Computed values

RhCl(PF3)2 + CH4 → RhH(CH3)Cl(PF3)2 (gas phase, oxidative addition) by ωB97M-V//ωB97X-D3(BJ) (remark: this method missed its lab check on transition metals' reaction enthalpies) -> reaction enthalpy at 298 K 41.2 kJ/mol, Gibbs energy of reaction at 100 °C and 1 bar 91.6 kJ/mol, Gibbs energy of reaction at 200 °C and 1 bar 105.0 kJ/mol, Gibbs energy of reaction at 300 °C and 1 bar 118.1 kJ/mol, Gibbs energy of reaction at 400 °C and 1 bar 130.9 kJ/mol